## orthorhombic TbNiSi2 (terbium nickel silicide) (space group Cmcm), (131) face, spin-paired calculation
r2SCAN results
work function: 4.04 eV

## RbAg2Au3 (space group Cmmm), (010) surface
r2SCAN results
work function: 2.83 eV

## KZrS2 (space group R-3m), (10-17) surface
r2SCAN results
work function: 2.00 eV

## trigonal Sn5As2Te2 (space group P-3m1), (01-12) face
r²SCAN+rVV10 results
work function: 3.98 eV

## α-tungsten monoboride (space group I4_1/amd), (001) face
r2SCAN results
work function: 4.56 eV

## KNi2In9 (space group P6/mmm), (20-21) surface, no spin
r2SCAN results
work function: 3.90 eV

## TaSi2P4 (space group R3m), (001) surface
r²SCAN+rVV10 results
work function: 5.44 eV

## cubic Lu-Pt-Sn compound LuPtSn (space group F-43m), (100) face
LDA results
work function: 4.49 eV

## orthorhombic Sc3ZnAl7Ge (scandium zinc aluminum germanide) (space group Cmcm), (010) face
r2SCAN results
work function: 3.27 eV

## CoNi2Be3 (space group P-3m1), (10-13) surface, no spin
r2SCAN results
work function: 4.86 eV

## tetragonal Sc2ZrNb2Sn2H8 (space group P4/mmm), (103) face
r2SCAN results
work function: 4.00 eV

## hexagonal YZnGe (yttrium zinc germanide) (space group P6_3/mmc), (11-28) face
r2SCAN results
work function: 3.87 eV

## hexagonal ordered Hf0.5Ti0.5N (space group P6_3/mmc), (10-12) face
r2SCAN results
work function: 3.01 eV

## DyPaNi2B8 (space group I4/mmm), (111) surface, no spin
r2SCAN results
work function: 4.08 eV

## tetragonal Ti-Ta compound Ti2Ta (space group I4/mmm), (110) face
LDA results
work function: 4.76 eV

## orthorhombic Co-Ga-Al compound CoGaAl2 (space group Cmcm), (130) face
r2SCAN results
work function: 4.42 eV

## orthorhombic chromium tetraboride (CrB4) (space group Immm), (110) face, spin-paired calculation
r2SCAN results
work function: 5.33 eV

## Ta2ZnAl5 (space group P4/mmm), (101) surface
r2SCAN results
work function: 4.48 eV

## Ta2WRe (space group Cmmm), (010) surface
r2SCAN results
work function: 4.89 eV

## monoclinic Sr2Y4Cu2Fe2O13 (space group C2/c), (71-2) face
r²SCAN+U results
work function: 4.87 eV

## tetragonal Co-Ni-Ga compound CoNi2Ga7 (space group I4/mmm), (112) face, spin-paired calculation
r2SCAN results
work function: 4.39 eV

## monoclinic BaRu2O8 (barium ruthenium oxide) (space group C2/m), (110) face
r2SCAN results
work function: 5.95 eV

## cubic Nb3C4 (niobium carbide) (space group Pm-3m), (211) face
r2SCAN results
work function: 3.40 eV

## orthorhombic Gd-Mn-Ni-Cu compound GdMnNi2Cu2 (space group Imm2), (010) face
r2SCAN results
work function: 3.82 eV

## hexagonal Sc2Nb2AlC3 (scandium niobium aluminum carbide) (space group P6_3/mmc), (10-10) face
PBEsol results
work function: 3.04 eV

## trigonal Ca2PtInGaAs3 (space group P-3m1), (01-15) face
r²SCAN+rVV10 results
work function: 3.93 eV

## rhombohedral AgTe3 (silver telluride) (space group R-3m), (02-21) face
r²SCAN+rVV10 results
work function: 4.91 eV

## hexagonal AcPtSb (actinium platinum antimonide) (space group P6_3/mmc), (0001) face
r2SCAN results
work function: 2.04 eV

## Mn3RhPd2 (space group C2/m), (11-2) surface
r2SCAN results
work function: 4.50 eV

## tetragonal Ti2Te (titanium telluride) (space group P4/nmm), (001) face
r²SCAN+D4 results
work function: 4.16 eV

## Fe3Pd (space group Fm-3m), (211) surface
r2SCAN results
work function: 4.25 eV

## cubic La-Pd compound LaPd (space group Pm-3m), (211) face
r2SCAN results
work function: 2.81 eV